Calculated properties

When an N dangling bond (backed by three Ga) with O in place of the N near the interface of Al2O3 on Al0.25Ga0.75N(0001) (N-face Al0.25Ga0.75N(000-1)/Al2O3, interface no. 2, 1.2 Å on the Al0.25Ga0.75N side) is calculated with HISS (remark: one site in one model; shallow levels aren't counted), the sole stable charge state within the Al0.25Ga0.75N band gap is 0.00 e.